According to r2SCAN with hybrid band edges, an a-Si0.7Nd0.3O1.85/GaN gate stack (remark: a learned potential made the glass; this method failed a lab check: barrier for electrons; 4f levels left out) has a conduction band offset (CBO, Si0.7Nd0.3O1.85 relative to GaN) of 3.323 eV.